Relaxed structures from a DFT study of a Si vacancy near the interface of nitrided SiO2 on Si0.75Ge0.25(110) strained to Si

They can include metastable forms and reference structures, such as a clean host or a free molecule. Learned potentials proposed many of the starting structures, and made any amorphous part.

A periodic cell (Ge24H4N8O68Si130, charge +1, net moment 1 μB), relaxed in r2SCAN:
234
Lattice="10.8886 0 0 0 11.5491 0 -0.7137 -0.4219 31.6983" pbc="T T T"
Si 1.361 7.778 0.534
Si 2.536 5.647 0.689
Si 7.769 1.776 0.875
Si 7.981 5.513 0.94
Si 6.709 7.491 0.913
Si 2.827 9.543 0.896
Si 6.558 11.343 0.935
Si 7.974 9.457 1.035
Si 1.262 11.356 0.997
Si 2.371 1.889 1.082
Si 1.092 3.855 1.102
Si 6.529 3.704 1.155
Ge 10.813 7.608 2.632
Si 9.333 1.783 2.724
Si 3.799 5.724 2.759
Si 9.34 5.696 2.841
Si 3.81 1.748 2.946
Ge 5.329 7.536 2.874
Si 3.98 9.5 2.906
Si 9.366 9.516 2.908
Si 5.247 11.43 2.891
Si 10.738 11.421 2.897
Ge 5.121 3.746 3.012
Si 10.618 3.756 2.955
Si 7.974 1.81 4.694
Si 2.521 5.677 4.749
Si 1.157 7.571 4.743
Si 1.168 3.758 4.812
Si 6.649 3.755 4.845
Si 8.011 5.683 4.799
Ge 2.543 9.497 4.816
Si 6.616 11.458 4.802
Ge 2.493 1.786 4.899
Si 6.629 7.553 4.864
Ge 7.997 9.502 4.86
Si 1.118 11.411 4.863
Ge 9.311 1.792 6.703
Si 3.912 5.659 6.699
Si 9.354 5.696 6.73
Si 10.716 7.599 6.718
Ge 3.943 1.815 6.844
Si 5.313 3.766 6.773
Ge 10.732 3.761 6.781
Si 5.262 7.583 6.768
Si 3.928 9.51 6.781
Si 9.345 9.494 6.826
Si 5.311 11.41 6.777
Si 10.686 11.398 6.779
Ge 1.188 -0.115 8.72
Si 7.975 1.803 8.701
Si 1.198 3.712 8.742
Si 6.628 3.722 8.703
Ge 2.562 5.665 8.701
Ge 7.986 5.676 8.686
Si 1.18 7.608 8.671
Si 6.594 7.61 8.715
Si 2.573 9.491 8.708
Si 6.648 11.42 8.722
Si 2.564 1.823 8.787
Si 7.996 9.499 8.752
Si 9.346 1.8 10.631
Si -0.18 -0.112 10.676
Ge 5.272 -0.138 10.702
Si 3.88 1.803 10.726
Si -0.146 3.694 10.653
Ge 5.264 3.741 10.659
Si 3.912 5.692 10.69
Ge 9.407 5.67 10.663
Si -0.122 7.628 10.652
Si 5.262 7.598 10.652
Si 3.874 9.478 10.673
Si 9.377 9.512 10.666
Si 7.972 1.799 12.548
Si 1.195 -0.116 12.589
Si 1.176 3.697 12.591
Si 6.637 3.702 12.595
Ge 7.981 5.674 12.639
Si 1.168 7.625 12.635
Si 6.612 7.618 12.564
Si 2.554 9.522 12.627
Si 6.649 -0.114 12.684
Si 2.556 1.789 12.67
Ge 2.53 5.672 12.667
Ge 8.054 9.492 12.66
Ge -0.18 -0.144 14.54
Ge 9.276 1.809 14.538
Si -0.216 3.745 14.466
Si 5.285 3.675 14.495
Si 5.328 7.677 14.501
Si 3.913 1.77 14.619
Ge 4.014 5.672 14.649
Si 9.362 5.669 14.588
Si -0.083 7.522 14.636
Si 3.927 9.565 14.555
Si 5.325 -0.116 14.653
Si 9.412 9.436 14.655
Si 1.169 3.715 16.299
Si 6.682 7.708 16.423
Si 1.091 -0.116 16.534
Si 2.444 1.797 16.487
Si 6.493 3.729 16.46
Ge 7.891 5.669 16.506
Ge 1.49 7.486 16.537
Si 2.575 9.626 16.487
Ge 7.906 1.828 16.569
Si 8.115 9.533 16.617
Si 6.617 -0.188 16.681
Si 3.462 6.083 16.957
O 3.718 4.83 18.048
Si 5.003 7.6 18.004
Si 4.956 3.732 18.24
Si -0.129 3.814 18.188
Si 9.465 5.733 18.254
Si 3.699 1.723 18.447
Si 9.367 1.917 18.433
Si 0.048 7.523 18.372
Si -0.246 -0.04 18.508
Si 9.52 9.416 18.544
Si 3.784 9.479 18.49
Si 5.121 -0.08 18.572
O 0.938 4.045 19.451
O 5.981 4.151 19.488
O 5.452 7.082 19.521
H 8.566 2.031 19.688
O 2.797 8.892 19.726
O 0.694 0.196 19.844
O 9.091 5.903 19.878
O 8.614 9.102 19.896
N 0.692 7.078 20.013
O 5.653 0.456 20.101
N 3.13 1.35 20.123
Si 1.62 1.041 20.846
Si 1.831 8.106 20.773
Si 10.259 6.351 20.935
Si 0.969 3.932 21.049
Si 4.58 1.257 21.065
Si 5.887 3.993 21.094
Si 5.785 7.114 21.085
O 0.866 2.375 21.431
O 4.851 2.825 21.409
O 7.327 7.309 21.375
Si 8.457 8.472 21.378
O 2.494 4.457 21.474
N 5.123 5.527 21.638
Si 3.451 5.672 21.701
O 1.101 9.248 21.656
O 7.28 3.515 21.78
N -0.226 4.907 21.8
O 9.73 7.581 21.86
O 5.128 8.335 21.936
N 2.818 7.191 21.978
O 1.899 0.173 22.168
O 8.127 9.709 22.34
O 4.642 0.594 22.528
O 8.206 0.877 22.474
Si 1.714 10.256 22.765
Si 7.773 2.405 22.91
Si 3.889 8.244 22.969
O 3.158 9.645 23.187
Si 8.014 11 23.292
Si 9.994 4.498 23.355
O 9.139 3.102 23.468
O 8.974 5.655 23.835
Si 5.497 0.752 23.901
O 6.452 2.115 23.867
O 0.764 10.333 24.023
O 6.539 11.055 23.971
O 0.461 4.459 24.256
O 4.32 7.662 24.401
O 9.106 10.814 24.454
O 6.759 6.826 24.707
O 4.412 0.687 25.104
Si -0.344 10.587 25.142
Si 8.155 6.121 25.163
Si 5.354 7.008 25.489
Si 0.903 5.17 25.645
O 0.767 6.807 25.602
O 4.749 5.573 25.85
O 9.029 7.237 25.923
O 0.013 0.387 25.96
O 2.378 4.621 26.031
H 7.85 4.967 26.016
O -0.287 9.282 26.099
Si -0.39 7.692 26.392
Si 4.139 -0.056 26.526
O 4.977 10.132 26.521
O -0.261 4.734 26.678
Si 3.816 4.707 26.825
O 5.569 7.754 26.912
O 2.612 11.071 26.921
O 4.67 3.339 27.042
Si -0.44 0.794 27.462
O 8.959 0.162 27.607
O 4.726 0.852 27.711
O -0.431 2.376 27.7
Si 5.632 9.194 27.654
O 7.159 9.675 27.864
O -0.259 7.421 27.976
Si -0.181 3.924 28.064
Si 4.862 2.333 28.312
O 3.567 5.358 28.286
Si 1.902 10.733 28.361
O 0.615 0.14 28.507
O 1.491 9.188 28.596
Si 8.209 10.663 28.587
O 1.281 4.181 28.679
O 9.62 4.533 29.088
O 4.817 9.224 29.077
O 6.22 2.302 29.188
Si 0.708 7.881 29.188
O 9.36 9.739 29.24
O 3.652 2.738 29.283
Si 2.329 5.227 29.343
O 1.783 6.727 29.48
O 2.973 11.051 29.547
O 7.433 -0.008 29.695
O 8.621 2.378 29.993
Si 7.268 1.531 30.195
Si 4.011 10.012 30.27
Si 9.154 3.827 30.467
H 2.729 0.982 30.732
N -0.087 8.04 30.718
Si 3.448 3.112 30.846
Si 9.693 9.357 30.774
N 2.659 4.654 30.925
O 8.108 4.792 31.23
O 4.987 10.892 31.204
O 3.133 9.066 31.258
N 2.643 1.738 31.403
O -0.475 3.494 31.396
H 5.096 7.109 31.423
O 4.896 3.357 31.499
O 8.301 8.953 31.46
O -0.544 10.678 31.466

A periodic cell (Ge24H4N8O68Si130, charge -2), relaxed in r2SCAN:
234
Lattice="10.8886 0 0 0 11.5491 0 -0.7137 -0.4219 31.6983" pbc="T T T"
Si 1.354 7.789 0.521
Si 2.529 5.655 0.688
Si 7.764 1.777 0.87
Si 6.708 7.49 0.925
Si 2.829 9.548 0.883
Si 6.555 11.341 0.936
Si 7.979 5.51 0.955
Si 7.976 9.458 1.041
Si 1.26 11.36 1.001
Si 2.371 1.894 1.089
Si 1.086 3.857 1.112
Si 6.519 3.703 1.158
Ge 10.813 7.606 2.632
Si 9.326 1.779 2.728
Si 3.788 5.72 2.761
Si 9.336 5.691 2.853
Ge 5.323 7.531 2.882
Si 3.97 9.495 2.9
Si 9.361 9.51 2.916
Si 5.245 11.422 2.893
Si 10.736 11.416 2.903
Si 3.803 1.739 2.954
Ge 5.114 3.741 3.016
Si 10.616 3.751 2.966
Si 7.972 1.798 4.704
Si 1.16 3.747 4.83
Si 2.516 5.665 4.756
Si 8.007 5.673 4.813
Si 1.15 7.559 4.751
Ge 2.539 9.485 4.821
Si 6.607 11.448 4.811
Ge 2.489 1.774 4.912
Si 6.641 3.744 4.853
Si 6.62 7.542 4.878
Ge 7.993 9.491 4.873
Si 1.109 11.399 4.874
Ge 9.304 1.773 6.721
Si 3.904 5.641 6.707
Si 10.71 7.582 6.73
Si 5.308 3.748 6.783
Ge 10.725 3.746 6.804
Si 9.343 5.681 6.75
Si 5.258 7.563 6.787
Si 3.922 9.49 6.791
Si 9.337 9.476 6.845
Si 5.306 11.391 6.79
Si 10.684 11.378 6.797
Ge 3.934 1.796 6.861
Si 7.966 1.775 8.719
Si 6.618 3.697 8.716
Ge 2.559 5.642 8.711
Ge 7.981 5.653 8.715
Si 1.172 7.588 8.687
Si 6.584 7.588 8.743
Si 2.578 9.464 8.723
Ge 1.181 11.401 8.745
Si 6.633 11.394 8.74
Si 2.549 1.8 8.804
Si 1.186 3.693 8.771
Si 7.989 9.476 8.774
Si 9.347 1.762 10.644
Si 3.856 1.774 10.744
Si -0.159 3.661 10.689
Ge 5.256 3.705 10.673
Ge 9.397 5.642 10.701
Si 3.905 5.665 10.7
Si -0.13 7.599 10.672
Si 5.264 7.564 10.69
Si 3.875 9.447 10.69
Si 9.353 9.475 10.701
Si -0.189 11.394 10.704
Ge 5.265 11.395 10.726
Si 8.023 1.766 12.589
Si 6.658 3.644 12.589
Si 1.158 3.666 12.634
Si 6.585 7.563 12.631
Si 2.543 9.474 12.636
Si 1.174 11.375 12.627
Si 6.65 -0.127 12.708
Si 2.53 1.745 12.691
Ge 2.521 5.628 12.666
Ge 7.979 5.629 12.687
Si 1.143 7.584 12.663
Ge 8.012 9.454 12.694
Si 5.289 3.618 14.457
Si 3.898 1.726 14.628
Ge 9.364 1.807 14.576
Si -0.122 3.775 14.593
Ge 4 5.599 14.625
Si 5.29 7.602 14.57
Si 3.92 9.508 14.556
Ge -0.214 11.314 14.588
Si 5.307 -0.166 14.662
Si 9.349 5.645 14.651
Si -0.128 7.515 14.663
Si 9.318 9.369 14.713
Si 6.512 3.642 16.417
Si 1.387 3.863 16.414
Ge 7.911 1.748 16.544
Si 2.384 1.759 16.473
Ge 7.818 5.655 16.544
Ge 1.554 7.396 16.464
Si 2.59 9.547 16.485
Si 1.109 -0.189 16.556
Si 6.388 7.565 16.64
Si 7.97 9.367 16.67
Si 6.604 11.287 16.683
Si 3.263 5.467 16.9
Si 4.849 3.731 18.058
Si -0.125 3.815 18.168
Si 9.452 5.738 18.258
Si 0.067 7.52 18.308
Si 3.7 1.646 18.378
Si 9.383 1.904 18.388
Si 4.616 7.131 18.445
Si -0.261 -0.066 18.514
Si 3.756 9.303 18.514
Si 9.49 9.372 18.533
Si 5.085 -0.209 18.551
O 0.916 4.051 19.442
O 5.824 4.217 19.355
O 3.537 6.286 19.545
H 8.572 2.021 19.637
O 5.885 7.265 19.571
O 2.616 9.146 19.739
O 0.634 0.254 19.871
O 9.1 5.935 19.892
O 8.662 9.058 19.941
N 0.664 7.157 19.977
O 5.627 0.387 20.065
N 3.125 1.338 20.069
Si 1.626 1.078 20.832
Si 1.798 8.183 20.775
Si 10.299 6.393 20.916
Si 4.585 1.265 20.992
Si 1.072 4.001 21.039
Si 5.826 4.081 20.979
Si 3.482 5.871 21.113
Si 5.925 7.119 21.174
O 4.886 2.822 21.308
O 2.553 4.575 21.386
Si 8.543 8.486 21.446
O 0.953 2.441 21.451
O 7.258 3.57 21.637
N 5.165 5.584 21.592
O 7.427 7.341 21.647
O 1.03 9.287 21.708
N -0.172 4.953 21.789
N 2.792 7.262 21.909
O 9.822 7.597 21.91
O 5.165 8.326 21.983
O 1.906 0.205 22.157
O 8.2 0.953 22.394
O 8.256 9.782 22.359
O 4.639 0.632 22.485
Si 7.74 2.492 22.782
Si 1.736 10.284 22.753
Si 3.844 8.211 22.908
O 3.172 9.659 23.168
Si 8.057 11.097 23.245
Si 10.001 4.542 23.296
O 9.097 3.174 23.386
Si 5.513 0.812 23.828
O 6.445 2.187 23.781
O 9 5.703 23.83
O 6.581 11.136 23.934
O 0.835 10.409 24.064
O 0.418 4.445 24.278
O 4.263 7.678 24.398
O 9.145 10.978 24.434
O 6.742 6.855 24.694
O 4.45 0.736 25.074
Si 8.138 6.148 25.125
Si -0.324 10.654 25.114
Si 5.319 7.037 25.438
Si 0.876 5.201 25.622
O 0.729 6.838 25.583
O 4.759 5.597 25.869
O 8.991 7.258 25.936
O 0.043 0.423 25.99
O 2.352 4.671 26.05
H 7.838 4.987 25.974
O -0.338 9.326 26.061
Si -0.424 7.735 26.356
Si 4.159 -0.014 26.479
O 4.991 10.173 26.499
O -0.26 4.78 26.704
Si 3.801 4.742 26.81
O 5.55 7.781 26.88
O 2.633 11.113 26.91
O 4.639 3.362 27.038
Si -0.43 0.821 27.475
O 8.966 0.191 27.624
Si 5.628 9.212 27.617
O 4.734 0.877 27.691
O -0.437 2.402 27.727
O 7.156 9.693 27.855
O -0.267 7.483 27.951
Si -0.181 3.953 28.07
Si 4.849 2.355 28.296
O 3.567 5.37 28.294
Si 1.921 10.766 28.342
O 0.631 0.167 28.521
O 1.508 9.218 28.585
Si 8.2 10.684 28.576
O 1.277 4.187 28.702
O 9.624 4.554 29.108
O 4.817 9.243 29.053
O 6.207 2.33 29.181
Si 0.707 7.913 29.161
O 9.347 9.764 29.244
O 3.645 2.742 29.285
Si 2.326 5.246 29.339
O 1.768 6.744 29.459
O 2.986 11.075 29.541
O 7.412 0.011 29.681
O 8.605 2.393 29.988
Si 7.249 1.548 30.187
Si 4.015 10.022 30.251
Si 9.15 3.832 30.474
H 2.72 0.999 30.73
N -0.086 8.06 30.699
Si 3.442 3.127 30.844
Si 9.689 9.37 30.771
N 2.658 4.674 30.924
O 8.106 4.796 31.241
O 3.13 9.076 31.237
O 4.992 10.887 31.199
N 2.634 1.755 31.404
O -0.487 3.478 31.407
H 5.104 7.106 31.426
O 4.89 3.368 31.498
O 8.301 8.953 31.461
O -0.551 10.688 31.471

A periodic cell (Ge24H4N8O68Si130), relaxed in r2SCAN:
234
Lattice="10.8886 0 0 0 11.5491 0 -0.7137 -0.4219 31.6983" pbc="T T T"
Si 1.359 7.781 0.538
Si 2.537 5.651 0.692
Si 7.767 1.779 0.878
Si 7.985 5.517 0.944
Si 6.713 7.497 0.918
Si 2.826 9.546 0.9
Si 6.554 11.346 0.936
Si 7.976 9.465 1.039
Si 1.263 11.361 1.001
Si 2.373 1.893 1.089
Si 1.092 3.858 1.108
Si 6.529 3.71 1.157
Ge 10.815 7.617 2.637
Si 9.334 1.791 2.729
Si 3.8 5.733 2.76
Si 9.342 5.704 2.844
Ge 5.332 7.545 2.878
Si 3.98 9.508 2.91
Si 9.367 9.525 2.912
Si 5.248 11.439 2.895
Si 10.74 11.43 2.901
Si 3.81 1.757 2.953
Ge 5.124 3.755 3.016
Si 10.622 3.764 2.962
Si 7.978 1.822 4.702
Si 1.161 7.583 4.748
Si 1.17 3.77 4.822
Si 2.524 5.688 4.751
Si 8.016 5.695 4.805
Ge 2.547 9.509 4.823
Si 6.618 11.471 4.807
Ge 2.497 1.798 4.909
Si 6.652 3.767 4.85
Si 6.632 7.565 4.87
Ge 8 9.515 4.866
Si 1.12 11.423 4.868
Ge 9.316 1.807 6.713
Si 3.916 5.674 6.7
Si 9.358 5.712 6.738
Si 10.721 7.615 6.724
Ge -0.151 3.777 6.795
Si 5.318 3.782 6.779
Si 5.268 7.598 6.775
Si 3.933 9.526 6.787
Si 9.349 9.51 6.831
Si 5.316 11.427 6.784
Si 10.693 11.414 6.787
Ge 3.947 1.831 6.854
Ge 1.194 -0.097 8.73
Si 6.652 -0.109 8.731
Si 7.98 1.822 8.712
Si 6.631 3.74 8.711
Ge 2.569 5.684 8.702
Ge 7.993 5.694 8.696
Si 1.187 7.629 8.676
Si 6.601 7.629 8.723
Si 2.585 9.511 8.719
Si 2.568 1.844 8.798
Si 1.202 3.733 8.76
Si 8.001 9.52 8.757
Si 9.353 1.825 10.643
Si -0.176 -0.09 10.686
Ge 5.284 -0.104 10.717
Si 3.879 1.827 10.739
Si -0.139 3.715 10.678
Ge 5.269 3.762 10.669
Si 3.917 5.716 10.686
Ge 9.414 5.691 10.675
Si 5.272 7.618 10.661
Si -0.117 7.652 10.655
Si 3.888 9.504 10.685
Si 9.379 9.535 10.672
Si 1.194 -0.098 12.603
Si 8.012 1.845 12.582
Si 1.18 3.725 12.622
Si 6.644 3.725 12.605
Si 1.17 7.645 12.637
Si 6.616 7.638 12.579
Si 2.557 9.543 12.631
Si 6.666 -0.067 12.698
Si 2.557 1.812 12.688
Ge 2.54 5.691 12.658
Ge 7.991 5.692 12.653
Ge 8.042 9.526 12.657
Si 5.275 3.71 14.492
Si 5.319 7.689 14.506
Ge -0.192 -0.121 14.552
Si 3.912 1.798 14.64
Ge 9.346 1.888 14.565
Si -0.104 3.818 14.576
Ge 3.999 5.713 14.646
Si 9.382 5.69 14.596
Si -0.114 7.575 14.622
Si 3.933 9.589 14.556
Si 5.327 -0.089 14.655
Si 9.375 9.466 14.655
Si 6.512 3.728 16.446
Si 1.405 3.973 16.381
Si 1.111 -0.055 16.523
Si 2.424 1.877 16.498
Ge 7.886 5.683 16.495
Ge 1.483 7.556 16.475
Si 6.597 7.676 16.468
Si 2.565 9.676 16.474
Ge 7.921 1.829 16.558
Si 8.066 9.501 16.622
Si 6.622 -0.185 16.678
Si 3.147 5.79 16.89
Si 4.804 7.425 17.945
Si -0.077 3.818 18.138
O 3.771 4.762 18.122
Si 5.009 3.681 18.248
Si 9.485 5.718 18.22
Si 0.042 7.531 18.331
Si 3.726 1.677 18.427
Si 9.401 1.942 18.405
Si -0.242 -0.033 18.479
Si 3.777 9.415 18.456
Si 9.521 9.423 18.515
Si 5.118 -0.144 18.563
O 0.928 4.048 19.46
O 6.047 4.1 19.492
O 5.315 7.028 19.503
H 8.622 2.082 19.673
O 2.779 8.916 19.733
O 0.688 0.18 19.833
O 9.106 5.861 19.849
O 8.639 9.156 19.896
N 0.684 7.074 19.99
O 5.647 0.399 20.1
N 3.136 1.333 20.115
Si 1.624 1.022 20.826
Si 1.824 8.093 20.754
Si 10.258 6.332 20.905
Si 4.585 1.225 21.05
Si 0.966 3.912 21.047
Si 5.757 7.084 21.03
Si 5.907 3.963 21.091
O 7.308 7.304 21.244
Si 8.441 8.46 21.336
O 0.867 2.353 21.427
O 4.877 2.789 21.402
O 2.492 4.427 21.487
N 5.131 5.492 21.63
Si 3.458 5.643 21.669
O 1.087 9.207 21.674
O 7.295 3.499 21.803
N -0.225 4.897 21.801
O 9.696 7.55 21.833
O 5.146 8.295 21.938
N 2.825 7.165 21.952
O 1.898 0.146 22.149
O 8.09 9.661 22.345
O 4.647 0.575 22.526
O 8.207 0.848 22.477
Si 1.721 10.232 22.751
Si 7.784 2.38 22.915
Si 3.891 8.213 22.945
O 3.167 9.619 23.168
Si 9.993 4.483 23.346
Si 8.008 10.964 23.281
O 9.152 3.076 23.477
O 8.967 5.632 23.838
Si 5.502 0.734 23.894
O 6.465 2.09 23.877
O 0.795 10.327 24.032
O 6.541 11.034 23.981
O 0.455 4.448 24.262
O 4.31 7.645 24.395
O 9.115 10.775 24.432
O 6.758 6.82 24.708
O 4.415 0.68 25.102
Si -0.337 10.573 25.126
Si 8.152 6.111 25.159
Si 5.348 7.003 25.479
Si 0.899 5.162 25.642
O 0.768 6.8 25.607
O 4.751 5.567 25.857
O 9.029 7.23 25.916
O -0.002 0.378 25.95
O 2.375 4.614 26.035
H 7.846 4.967 26.026
O -0.281 9.275 26.097
Si -0.392 7.686 26.388
Si 4.138 -0.059 26.521
O 4.978 10.13 26.524
O -0.26 4.731 26.684
Si 3.812 4.702 26.825
O 5.562 7.75 26.906
O 2.611 11.065 26.918
O 4.666 3.334 27.045
Si -0.448 0.785 27.453
O 8.95 0.157 27.607
O 4.718 0.848 27.712
O -0.436 2.367 27.697
Si 5.628 9.186 27.653
O 7.154 9.666 27.873
O -0.27 7.422 27.976
Si -0.182 3.915 28.065
Si 4.858 2.328 28.312
O 3.562 5.352 28.288
Si 1.899 10.727 28.355
O 0.61 0.131 28.497
O 1.491 9.181 28.594
Si 8.204 10.659 28.589
O 1.28 4.165 28.684
O 9.621 4.526 29.09
O 4.811 9.219 29.077
O 6.218 2.297 29.187
Si 0.701 7.878 29.186
O 9.36 9.74 29.242
O 3.651 2.735 29.288
Si 2.324 5.22 29.343
O 1.77 6.717 29.473
O 2.968 11.048 29.545
O 7.43 -0.01 29.698
O 8.618 2.377 29.996
Si 7.264 1.529 30.199
Si 4.007 10.011 30.269
Si 9.154 3.824 30.472
H 2.729 0.984 30.737
N -0.088 8.042 30.718
Si 9.695 9.361 30.776
Si 3.45 3.113 30.85
N 2.657 4.654 30.926
O 8.109 4.793 31.231
O 4.985 10.892 31.202
O 3.13 9.066 31.258
N 2.646 1.74 31.409
O -0.476 3.49 31.401
H 5.103 7.116 31.424
O 4.899 3.363 31.497
O 8.302 8.961 31.461
O -0.539 10.682 31.465

A periodic cell (Ge24H4N8O68Si130, charge -1, net moment 1 μB), relaxed in r2SCAN:
234
Lattice="10.8886 0 0 0 11.5491 0 -0.7137 -0.4219 31.6983" pbc="T T T"
Si 1.344 7.777 0.512
Si 2.517 5.643 0.689
Si 7.76 1.764 0.871
Si 6.692 7.476 0.925
Si 2.823 9.535 0.87
Si 6.553 11.325 0.935
Si 7.962 5.496 0.953
Si 7.968 9.438 1.034
Si 1.247 11.343 1
Si 2.354 1.879 1.088
Si 1.074 3.845 1.114
Si 6.506 3.686 1.156
Ge 10.8 7.584 2.626
Si 9.315 1.756 2.728
Si 3.775 5.701 2.757
Si 3.791 1.717 2.947
Si 9.319 5.672 2.853
Ge 5.308 7.512 2.883
Si 3.957 9.475 2.891
Si 9.349 9.487 2.91
Si 5.232 11.401 2.887
Si 10.72 11.391 2.901
Ge 5.099 3.719 3.012
Si 10.597 3.731 2.964
Si 7.952 1.768 4.699
Si 2.499 5.639 4.747
Si 1.13 7.528 4.75
Si 1.142 3.72 4.823
Si 6.625 3.716 4.85
Si 7.99 5.646 4.813
Ge 2.522 9.455 4.812
Si 6.591 11.418 4.806
Ge 2.469 1.744 4.902
Si 6.602 7.513 4.882
Ge 7.977 9.462 4.868
Si 1.092 11.369 4.872
Ge 9.285 1.734 6.713
Si 3.887 5.607 6.686
Si 9.324 5.648 6.747
Si 10.69 7.548 6.724
Si 5.284 3.712 6.774
Ge 10.702 3.709 6.794
Si 5.236 7.528 6.788
Si 9.315 9.439 6.845
Si 3.898 9.453 6.785
Si 10.663 11.339 6.796
Si 5.282 11.352 6.782
Ge 3.913 1.759 6.853
Si 7.94 1.73 8.707
Si 6.593 3.653 8.706
Ge 2.531 5.6 8.681
Ge 7.949 5.613 8.708
Si 1.145 7.548 8.682
Si 2.55 9.423 8.716
Si 6.606 11.35 8.733
Ge 1.154 11.358 8.748
Si 2.531 1.754 8.799
Si 1.165 3.648 8.756
Si 6.554 7.552 8.752
Si 7.962 9.435 8.772
Si 9.313 1.709 10.635
Si 3.835 1.721 10.743
Si -0.196 3.61 10.66
Ge 5.228 3.658 10.658
Si 3.879 5.619 10.659
Ge 9.368 5.596 10.693
Si 5.229 7.519 10.707
Si -0.167 7.554 10.664
Si 3.837 9.4 10.686
Si 9.316 9.425 10.703
Si -0.225 11.341 10.705
Ge 5.239 11.334 10.721
Si 7.968 1.7 12.566
Si 1.12 3.611 12.595
Si 6.629 3.599 12.576
Ge 2.469 5.583 12.585
Si 1.107 7.539 12.649
Si 2.504 9.43 12.631
Si 1.121 11.328 12.644
Si 2.492 1.689 12.683
Ge 7.949 5.588 12.677
Si 6.534 7.502 12.666
Ge 7.992 9.378 12.723
Si 6.616 11.352 12.705
Si 5.248 3.575 14.434
Si -0.237 3.691 14.501
Ge 3.906 5.52 14.544
Si 3.89 9.464 14.543
Si 3.859 1.681 14.623
Ge 9.275 1.743 14.563
Si 9.317 5.606 14.643
Si 5.21 7.526 14.603
Ge -0.261 11.267 14.63
Si -0.113 7.448 14.678
Si 5.274 11.34 14.654
Si 9.294 9.302 14.774
Si 1.161 3.656 16.349
Si 6.444 3.649 16.407
Si 2.353 1.665 16.471
Ge 7.851 1.74 16.549
Ge 1.528 7.34 16.532
Si 2.607 9.471 16.489
Ge 7.83 5.596 16.579
Si 6.385 7.486 16.65
Si 1.078 11.264 16.598
Si 2.888 5.236 16.681
Si 7.933 9.349 16.745
Si 6.567 11.277 16.67
Si 4.798 3.869 18.051
Si -0.222 3.763 18.206
Si 9.436 5.731 18.33
Si 0.052 7.512 18.338
Si 3.652 1.788 18.384
Si 9.297 1.859 18.412
Si 5.098 -0.023 18.524
Si 3.771 9.512 18.524
Si -0.258 -0.054 18.563
Si 9.492 9.378 18.596
Si 4.979 7.533 18.65
O 5.815 4.3 19.331
O 0.898 3.976 19.408
O 3.843 6.496 19.367
H 8.484 1.925 19.66
O 2.592 9.244 19.675
O 6.148 7.617 19.791
O 0.623 0.381 19.902
O 5.667 0.52 20.037
O 9.135 5.981 19.97
N 0.726 7.181 19.972
O 8.734 9.032 20.027
N 3.152 1.398 20.067
Si 1.829 8.269 20.741
Si 1.667 1.148 20.863
Si 3.62 6.022 20.947
Si 4.616 1.362 20.991
Si 1.168 4.07 20.992
Si 5.873 4.155 20.964
Si 10.38 6.43 20.954
O 2.659 4.734 21.096
O 4.893 2.927 21.3
Si 6.073 7.242 21.37
O 1.116 2.543 21.525
N 5.257 5.697 21.541
O 7.29 3.609 21.608
Si 8.67 8.525 21.559
O 1.062 9.345 21.686
N -0.054 4.997 21.796
N 2.913 7.367 21.786
O 7.563 7.391 21.885
O 9.962 7.633 21.968
O 1.962 0.236 22.155
O 5.27 8.411 22.168
O 8.241 0.995 22.391
O 8.408 9.851 22.418
O 4.669 0.708 22.468
Si 7.779 2.534 22.769
Si 1.738 10.33 22.768
Si 3.868 8.251 22.956
O 3.148 9.671 23.227
O 9.15 3.21 23.336
Si 10.066 4.569 23.293
Si 8.101 11.163 23.282
Si 5.537 0.858 23.826
O 6.479 2.232 23.763
O 9.042 5.721 23.805
O 6.595 11.172 23.895
O 0.768 10.475 24.015
O 0.462 4.463 24.288
O 4.221 7.633 24.424
O 9.125 11.08 24.523
O 6.738 6.841 24.674
O 4.476 0.754 25.065
Si 8.161 6.167 25.097
Si -0.325 10.705 25.142
Si 5.326 7.021 25.449
Si 0.897 5.221 25.644
O 0.741 6.857 25.578
H 7.883 5.002 25.946
O 4.792 5.577 25.889
O 9.002 7.298 25.89
O 0.091 0.453 26.016
O -0.313 9.35 26.043
O 2.372 4.696 26.066
Si -0.415 7.759 26.344
Si 4.172 -0.008 26.472
O 4.994 10.17 26.473
O -0.252 4.797 26.707
Si 3.819 4.739 26.834
O 5.571 7.787 26.869
O 2.644 11.123 26.901
O 4.639 3.349 27.047
Si -0.41 0.841 27.498
O 8.993 0.194 27.623
Si 5.637 9.222 27.605
O 4.758 0.87 27.685
O -0.436 2.421 27.739
O 7.163 9.714 27.83
O -0.271 7.5 27.936
Si -0.176 3.972 28.078
Si 4.848 2.344 28.308
O 3.592 5.367 28.315
Si 1.933 10.774 28.339
O 0.653 0.186 28.538
O 1.508 9.228 28.572
Si 8.21 10.691 28.57
O 1.29 4.198 28.691
O 4.826 9.243 29.038
O 9.634 4.572 29.12
O 6.199 2.328 29.198
Si 0.707 7.921 29.151
O 9.344 9.759 29.239
O 3.631 2.722 29.284
Si 2.334 5.253 29.344
O 1.771 6.751 29.439
O 3.004 11.074 29.53
O 7.419 0.016 29.672
O 8.599 2.404 29.974
Si 7.253 1.548 30.19
Si 4.021 10.014 30.244
Si 9.146 3.837 30.475
H 2.7 0.989 30.727
N -0.089 8.054 30.688
Si 3.424 3.113 30.842
Si 9.678 9.358 30.766
N 2.651 4.667 30.924
O 8.097 4.794 31.243
O 3.124 9.07 31.223
O 4.999 10.873 31.195
N 2.609 1.744 31.399
O -0.497 3.467 31.409
H 5.085 7.09 31.428
O 4.872 3.345 31.5
O 8.289 8.933 31.45
O -0.568 10.674 31.473
